Simulation summary

HISS gives tetragonal Hf₃RuPd₂ [P4/mmm, tetragonal] a density of states within about 0.2 eV of the Fermi level of 0.442 states/eV per atom.

PET-MAD-S 1.6 (machine-learned potential) gives the neutral V_{Si} defect (site 4 of 4) in monoclinic GeSi₇ [P2/c, monoclinic] (32-atom cell, Si-rich) a defect formation energy of 3.98 eV.

DFT (r2SCAN) predicts that the Cr_{Mn} defect in cubic Mn [Fm3̄m, cubic] (1 in 27) has a lattice constant a of 3.475 Å, a mean distance from the doped site to its 12 nearest neighbours of 2.483 Å and a change in volume per atom of 0.409 %.

vdW-DF-cx predicts that the Mo_{W} defect in tetragonal ZrWCoSi₂ [I4̄m2, tetragonal] (1 in 5) has a density of states within about 0.4 eV of the Fermi level of 0.916 states/eV per atom, a spin polarisation near the Fermi level of -14.90 %, a net spin moment of the cell of 4.808 μB and a largest spin moment on one atom of 0.732 μB.

DFT (r2SCAN) predicts that the neutral Fe_{Hf} defect (next to 7 Co and 1 Fe) in trigonal Hf₃FeCo₂ [P3̄m1, trigonal] (36-atom cell) has a mean outward shift of the defect site's first shell of neighbours of -0.046 Å and a largest shift of a host atom of 0.067 Å.

PET-OMAD-S (machine-learned potential) predicts that a neutral Nb vacancy in Ti3Nb2 [I4/mmm] (25-atom cell, Nb-rich) has a defect formation energy of 1.39 eV.

DFT (r2SCAN) gives monoclinic Ni₂Cu₃AlIn₄ [Cm, monoclinic] an energy of formation of -0.15 eV per atom.

DFT-LDA predicts that the (11-20) surface of CaCdPH [P63mc] (10.5 Å film) has an ionization potential of 4.40 eV.

DFT (PBEsol) predicts that a (100)-oriented surface of monoclinic Fe₆Ga₂Al [C2/m, monoclinic] (3.9 Å film) (remark: doubtful: the cells may differ in a second way, such as a distortion that only some of them made, so their differences needn't come from the stated change) has a net moment of 1.55 μB per atom.

HISS gives orthorhombic Y₆Rh₅Cu [Cmmm, orthorhombic] a calculated band gap of 0.00 eV.

DFT (r2SCAN) gives hexagonal La₆RhTe₂ [P6̄2m, hexagonal] a density of states within about 0.4 eV of the Fermi level of 0.982 states/eV per atom.

DFT (r2SCAN) gives the Cu_{Fe} defect (13-fold site) in hexagonal Fe₂Si [P6̄2m, hexagonal] (1 in 18) a substitution energy of 0.70 eV.

rVV10 gives Ge2PtS2Te2 [C2/m] a bulk modulus of 39 GPa.

LAK predicts that the neutral Oᵢ defect in orthorhombic SrN₆ [Fddd, orthorhombic] (56-atom cell) has a calculated widest gap near the Fermi level of 2.811 eV and a calculated gap between filled and empty levels of 2.811 eV.

DFT (r2SCAN) gives tetragonal CoPd₂Ni₉ [P4/mmm, tetragonal] a density of states within about 0.4 eV of the Fermi level of 1.108 states/eV per atom, a spin polarisation near the Fermi level of -74.34 % and a largest spin moment on one atom of 2.114 μB.

hybrid DFT (HSE06) predicts that a (101)-oriented surface of tetragonal Zr₃Fe₂Au [P4/mmm, tetragonal] (5.9 Å film) has a density of states within about 0.2 eV of the Fermi level of 0.571 states/eV per atom and a spin polarisation near the Fermi level of -23.87 %.

hybrid DFT (HSE06) gives a (110)-oriented surface of tetragonal MgZr₄Cu [P4/mmm, tetragonal] (8.8 Å film) a work function of 3.48 eV.

hybrid DFT (HSE06) gives the neutral V_{La} defect (site 2 of 5) in tetragonal La₁₄InSn [P4/mmm, tetragonal] (32-atom cell, from the pure elements) (remark: doubtful: it includes the strain energy of another functional's geometry) a defect formation energy of 1.35 eV.

r²SCAN+SOC predicts that the neutral V_{Au} defect in hexagonal Zr₄AuN₃ [P6₃/mmc, hexagonal] (48-atom cell, from the pure elements) (remark: doubtful: it includes the strain energy of another functional's geometry) has a defect formation energy of 2.00 eV.

r²SCAN+rVV10 predicts that the (100) surface of Mg2HgZn2Te5 [Imm2] (4.4 Å film) has a surface energy of 0.34 J/m².

TASK gives the (101) surface of Rb2PdBr4Cl2 [I4/mmm] (11.8 Å film) a calculated smallest direct gap of 1.383 eV.

SCAN gives KRbSn2S2O [C2/m] a hole mass (harmonic mean over directions) of 0.296 m_e.

DFT (r2SCAN) gives a (110)-oriented surface of tetragonal Ta₃VW₄ [P4/mmm, tetragonal] (11.2 Å film) a mean distance to the nearest neighbour of 2.691 Å, a distance between the film's outermost nuclei of 9.048 Å and a shortest distance between two atoms of 2.538 Å.

DFT (r2SCAN) gives a (112̄0)-oriented surface of hexagonal Ca₂Cu₂PAs [P6̄m2, hexagonal] (6.1 Å film) a mean distance to the nearest neighbour of 2.479 Å, a distance between the film's outermost nuclei of 4.464 Å and a shortest distance between two atoms of 2.238 Å.

SCAN+rVV10 predicts that the neutral V_{Se} defect (next to 3 Sb) in a sheet of InSbSSe₂ (35-atom cell) has a calculated widest gap near the Fermi level of 0.935 eV and a calculated gap between filled and empty levels of 0.935 eV.

r²SCAN+SOC predicts that monoclinic K₄TlInCl₆ [C2/m, monoclinic] (remark: doubtful) has a mean electron mass of 0.82 electron masses.

r²SCAN+rVV10 gives Ba2YFe3O8 [P4/mmm] (remark: not the ground state) a density of states within about 0.4 eV of the Fermi level of 0.180 states/eV per atom, a spin polarisation near the Fermi level of -57.13 % and a largest spin moment on one atom of 3.843 μB. Measurements on Ba2YFe3O8 (P4/mmm) find an ordered moment of 3.8 μB (for Fe, 10 K, neutron diffraction).

HLE16 gives the Fe_{Ti} defect in tetragonal Mg₂TiO₄ (1 in 4) a net spin moment of the cell of 4 μB and a largest spin moment on one atom of 3.584 μB.

DFT (r2SCAN) gives a (110)-oriented surface of cubic Cs₂KNiF₆ [Fm3̄m, cubic] (12.5 Å film) (remark: doubtful: the reference from which the result counts may be unsound) a surface energy of 0.14 J/m².

DFT (PBEsol) gives a (010)-oriented surface of orthorhombic SrMgZn₂F₈ [Cmmm, orthorhombic] (7.0 Å film) an ionization potential of 7.92 eV.

BEEF-vdW predicts that monoclinic Co₂SiGe [Cm, monoclinic] has an energy of formation of -0.26 eV per atom.

r²SCAN+D3(BJ)-ATM predicts that the neutral Cu_{Sn} defect (next to 2 Au, 2 Cu and 8 Pd) in orthorhombic Pd₆AuCu₂Sn₃ [Pmmm, orthorhombic] (24-atom cell) has a density of states within about 0.4 eV of the Fermi level of 0.326 states/eV per atom.